First-principles data

With DFT (PBEsol), we obtain for randomly placed Rh vacancies in RhSi in Pnma (6.0 per 100 lattice sites, or 12% of the Rh sites) a typical spacing from one rhodium atom to the closest other rhodium atom of 2.85 Å, a typical nearest-neighbor distance from Rh to Si of 2.39 Å and a typical spacing from one silicon atom to the closest other silicon atom of 2.63 Å.